First-principles data

elemental silicon (Si), N(Si), charge 0, spin 1/2, about C3v symmetry, nucleus: Si with 3 Si at 2.32 Å, with the most spin
functional: DD-PBE0 on HSE06 geometries
remark: the isotropic part lacks core polarization
A_iso(²⁹Si): -186 MHz
²⁹Si anisotropic HFCC A_aniso (A∥ = A_iso + 2A_aniso): -55.7 MHz

beta-Si3N4 in P63/m, Ti on Si's site next to a vacancy of N, charge -2, spin 1/2, on the N site with 3 Si at a mean 1.74 Å, about Cs symmetry, nucleus: Si with 4 N at 1.67 to 1.75 Å, 2.99 Å from the atom with the most spin, mean of 2 alike
functional: r2SCAN on HSE06 geometries
remark: the isotropic part lacks core polarization
A_iso(²⁹Si): -12.1 MHz
²⁹Si anisotropic HFCC A_aniso (A∥ = A_iso + 2A_aniso): -0.67 MHz

α-quartz SiO2 in P3221, Ga on Si's site next to N on O's site, charge -1, spin 1/2, about C1 symmetry, nucleus: Si with 3 O at 1.62 to 1.63 Å and 1 N at 1.69 Å, 1.69 Å from the atom with the most spin
functional: HSE06 hybrid DFT
remark: the isotropic part lacks core polarization
A_iso(²⁹Si): 43.4 MHz
²⁹Si anisotropic HFCC A_aniso (A∥ = A_iso + 2A_aniso): 1.44 MHz

beta-carborundum, Vac(C)–Vac(C) complex, 3C polytype, charge +1, spin 1/2, about Cs symmetry, nucleus: Si with 4 C at 1.88 to 1.90 Å, 3.06 Å from the atom with the most spin, mean of 2 alike
functional: DD-PBE0 on HSE06 geometries
remark: the isotropic part lacks core polarization
A_iso(²⁹Si): -7.76 MHz
²⁹Si anisotropic HFCC A_aniso (A∥ = A_iso + 2A_aniso): -1.22 MHz

hafnon (hafnium(IV) silicate), Vac(Si)–Vac(O) complex, charge -3, spin 1/2, about Cs symmetry, nucleus: Si with 4 O at 1.62 Å, 3.64 Å from the atom with the most spin
functional: PBEsol on HSE06 geometries
remark: the isotropic part lacks core polarization
A_iso(²⁹Si): -24.2 MHz
²⁹Si anisotropic HFCC A_aniso (A∥ = A_iso + 2A_aniso): -0.97 MHz

sinoite (disilicon dinitride oxide), H(i)–Vac(Si) complex, charge -2, spin 1/2, about C1 symmetry, nucleus: Si with 1 O at 1.63 Å and 3 N at 1.70 to 1.75 Å, 1.7 Å from the atom with the most spin
functional: r2SCAN on HSE06 geometries
remark: the isotropic part lacks core polarization
A_iso(²⁹Si): 23.2 MHz
²⁹Si anisotropic HFCC A_aniso (A∥ = A_iso + 2A_aniso): -2.52 MHz

zinc-blende SiGe in F-43m, P on Si's site next to interstitial H, an ordered alloy, charge +1, spin 1/2, about C3v symmetry, nucleus: Si with 4 Ge at 2.38 to 2.40 Å, 6.57 Å from the atom with the most spin, mean of 3 alike
functional: PBEsol on HSE06 geometries
remark: this charge is never the stable one; rough, as it's sensitive to the k-mesh; the isotropic part lacks core polarization
A_iso(²⁹Si): -11.1 MHz
²⁹Si anisotropic HFCC A_aniso (A∥ = A_iso + 2A_aniso): 0.09 MHz